DFT results

1. Mg₅Ta₄ [I4/mmm, tetragonal]: EAM (force field) (remark: doubtful: it relaxed to a cell whose proportions differ from the given one's by over 8%) elastic stiffness coefficient c11 91.44 GPa, elastic stiffness coefficient c12 96.90 GPa, elastic stiffness coefficient c13 77.72 GPa, elastic stiffness coefficient c33 120.4 GPa, elastic stiffness coefficient c44 57.01 GPa, highest Γ-point phonon frequency of the simulation cell 306.6 cm-1
2. Cs₂NbBr₂I₄(110) slab [C2/m, monoclinic], 6.8 Å thick: TASK work function Φ 3.59 eV
3. Sc₄Zn₃Al [R3̄m, rhombohedral], neutral Sc antisite on the Zn site (site 1 of 2), cell size N_atoms = 32: vdW-DF-C09 average DOS within approximately ±0.4 eV of the Fermi level 0.937 states/eV per atom
4. ScHfPt₄Si₂ [Amm2, orthorhombic]: GGA-PBEsol average DOS within approximately ±0.4 eV of the Fermi level 0.335 states/eV per atom, isotropic shear modulus μ (Hill approximation) 88.11 GPa, Hill-averaged Young's modulus 231.8 GPa, ν_VRH 0.316
5. Pb5S2I6 [C2/m], sheet, 3 layers: vdW-DF3-opt2 conduction band minimum below the vacuum level 4.23 eV
6. RhNi₄Cu₄(001) slab [I4/mmm, tetragonal], 3.5 Å thick: r²SCAN work function Φ 4.78 eV
7. Hf₃Si₂ [P4/mbm, tetragonal]: GGA-PBEsol average DOS within approximately ±0.4 eV of the Fermi level 0.651 states/eV per atom
8. Au₃Ag₇(110) slab [C2/m, monoclinic], 7.8 Å thick: r2SCAN+SOC theoretical VBM–CBM gap 0.00 eV